Formula	Case	Theory	Remark	Ground-state QTAIM charge of Ru [e]	Final-state Bader charge of Ru, including the core-hole charge [e]
adsorbate-free Ru(0001)	surface Ru atom (bonded to 9 Ru, and to N of the adsorbate; 0.1 Å above the adsorbate-free surface's top heavy atom; one of 2 alike) beside reacted SiH(NMe2)3 (split into C6H18N3Si (on Ru) and H (on Ru)), adsorbed at a surface density of 0.99 × 10¹⁴ per cm²	r2SCAN on r2SCAN+rVV10 geometries	other products may be lower	0.10	-0.18
bare RuAl(110)	surface Ru atom (bonded to 6 Al and 4 Ru, and to N of the adsorbate; 0.2 Å above the adsorbate-free surface's top heavy atom) beside intact adsorbed NMe3, coverage 1.00 per nm²	r2SCAN on r2SCAN+rVV10 geometries	-	-1.46	-1.33